Calculated properties

Formula & Symmetry & Theory & Result \\
\hline
CaLaZn$_{4}$ & Immm & r2SCAN & worst-axis resistivity scaling figure of merit ρ$_{0}$ × λ 17.9 ×10⁻¹⁶ Ω m² \\
YAuSnSeS$_{2}$ & Cmcm & r²SCAN+rVV10 & cell volume per atom 24.8 A^3/atom \\
Ba$_{3}$Rh$_{7}$Zn$_{2}$ & R$\bar{3}$m & r2SCAN & worst-axis resistivity scaling figure of merit ρ$_{0}$ × λ 53.4 ×10⁻¹⁶ Ω m² \\
Ca4PtGe3 & Pmm2 & r2SCAN & wavelength of the dip in reflectivity 740 nm; R$_{min}$ at the reflectivity dip 37 % \\
Au$_{4}$GeBi$_{5}$ & C2/m & r²SCAN+rVV10 & calculated E$_{g}$^SOC 0.00 eV \\
CuIr$_{2}$O$_{6}$ & P321 & r²SCAN+U & shortest Ir–O distance 1.95 Å; shortest Cu–O distance 1.96 Å \\
orthorhombic Y5AlBi2 & Pbam & r²SCAN+rVV10 & N(E$_{F}$) including spin-orbit coupling 0.53 per eV per atom \\
Sc2Cr2Ge2C & I4/mmm & r2SCAN & stiffness coefficient c$_{11}$ 210 GPa; stiffness coefficient c$_{12}$ 39.9 GPa; stiffness coefficient c$_{13}$ 43.2 GPa; stiffness coefficient c$_{33}$ 235 GPa; stiffness coefficient c$_{44}$ 53.9 GPa; stiffness coefficient c$_{66}$ 89.6 GPa \\
tetragonal CeCo9Ga4 & I4/mcm & r2SCAN & E$_{form}$ -0.17 eV per atom \\
Ga2MoO4(SeO3)2 & Pnma & r2SCAN & hole effective mass along the b axis 3.4 m_0; m*$_{h}$,∥c 4.8 m_0; hole effective mass along a 12 m_0 \\
ordered MgIn$_{4.5}$Ga$_{0.5}$ & P4/mmm & r2SCAN & hyperbolic window width 0.00 eV; avg. Im ε$_{inter}$ for λ from 800 to 2500 nm 103 \\
HfTiSi & P$\bar{6}$2m & r2SCAN & real part of the dielectric function at 633 nm -2.2; dielectric loss factor ε″ at 633 nm wavelength 20 \\
Cm(CO$_{3}$)F & P$\bar{6}$2m & r2SCAN & mean net Bader charge per curium atom 2.33 e; average Bader charge of C 2.39 e; average Bader charge of O -1.31 e; average Bader charge of F -0.78 e \\
LiCrAmF$_{6}$ & P2$_{1}$/c & r²SCAN+U & hole effective mass along a 33 m_0; hole effective mass along the b axis 49 m_0 \\
VNiB$_{3}$ & Cmcm & r2SCAN & free-carrier plasma frequency 3.16 eV; root-mean-square Fermi velocity 2.94 ×10⁵ m/s; ρλ 16.3 ×10⁻¹⁶ Ω m²; lowest free-carrier plasma energy 2.45 eV; ħω_p (max) 3.68 eV; ρλ product along the best axis 12.8 ×10⁻¹⁶ Ω m² \\
Ca2RhSi2 & C2/m & r2SCAN & free-carrier plasma frequency 2.91 eV; root-mean-square Fermi velocity 4.19 ×10⁵ m/s; ρλ 25.6 ×10⁻¹⁶ Ω m²; lowest free-carrier plasma energy 1.86 eV; ħω_p (max) 4.08 eV; ρλ product along the best axis 13.5 ×10⁻¹⁶ Ω m² \\
C$_{16}$H$_{14}$ & P2$_{1}$ & r²SCAN+rVV10 & hole effective mass along the b axis 2.2 m_0; hole effective mass along a 6.5 m_0 \\
La6As5Te & C2/m & r²SCAN+rVV10 & average volume of lanthanum atoms by Bader partitioning 23.2 Å³; average volume of arsenic atoms by Bader partitioning 36.2 Å³; average volume of tellurium atoms by Bader partitioning 40.7 Å³ \\
ilmenite-type MnGeO$_{3}$ & R$\bar{3}$ & r²SCAN+U & effective hole mass parallel to the ab plane 10 m_0; m*$_{h}$,∥c 1.6 m_0 \\
CaPt$_{2}$GaAl & I$\bar{4}$m2 & r2SCAN & worst-axis resistivity scaling figure of merit ρ$_{0}$ × λ 21.7 ×10⁻¹⁶ Ω m² \\
Ni$_{3}$Pt$_{7}$ & P$\bar{1}$ & r2SCAN & average volume of nickel atoms by Bader partitioning 10.1 Å³; average volume of platinum atoms by Bader partitioning 15.9 Å³ \\
Ta$_{2}$VS$_{6}$ & C2/m & HSE06 & calculated E$_{g}$ 0.26 eV \\
YMg$_{3}$Ag$_{2}$ & P6/mmm & r2SCAN & free-carrier plasma frequency 4.38 eV; root-mean-square Fermi velocity 5.28 ×10⁵ m/s; ρλ 15.6 ×10⁻¹⁶ Ω m²; lowest free-carrier plasma energy 3.72 eV; ħω_p (max) 5.46 eV; ρλ product along the best axis 10.6 ×10⁻¹⁶ Ω m² \\
VOBr$_{2}$ & Immm & r²SCAN+U+rVV10 & magnetization 0.14 T \\